Simulation summary

rhombohedral Ge<sub>4</sub>SnSiN<sub>8</sub> (R3m) by DFT (r2SCAN) (remark: doubtful: it includes the strain energy of another functional's geometry) => mixing enthalpy with respect to R3m Ge<sub>2</sub>SiN<sub>4</sub> and R3m Ge<sub>2</sub>SnN<sub>4</sub> 51.93 meV atom⁻¹